Calculated properties

| crystal | space group | theory | net magnetic moment μ [μB per atom] |
|---|---|---|---|
| GaTi₇F₂₄ | P1̄, No. 2 | r2SCAN+U | 0.2 |
| AsSe₂ | C2/m, No. 12 | rev-vdW-DF2 | 0.0 |
| HfAgGa2 | P4/mmm | DFT-r2SCAN | 0.0 |
| Ag₄ZrSe₄ | I4̄2m, No. 121 | HSEsol | 0.0 |
| Zr₅RuSb₃ | P6₃/mcm, No. 193 | DFT-r2SCAN | 0.0 |
| ThCu₄Zn₂Al₆ | Immm, No. 71 | r2SCAN+rVV10 | 0.0 |
| CaSe2O6 | P21/c | DFT-HSE06 | 0.0 |
| Zr₄Re₃ | P6/mmm, No. 191 | DFT-r2SCAN | 0.0 |